Calculations on substitutional Ag on the Si site in 4H-carborundum (space group P6$_3$mc) (4H crystal, h site of the Si sublattice, uncharged defect, spin 2S = 3) with r2SCAN + T-matrix (remark: not checked against measurements; leaves out scattering by the defect's spin or reorientation) yield a frequency of the lowest phonon-scattering resonance, sharp or broad, determined from scattering phase shifts of 3.8 THz.